| formula | space group | system | method | surface energy [J/m2] |
|---|---|---|---|---|
| C4P2F12 | P21/c | (110) facet | r2SCAN+rVV10 | 0.12 |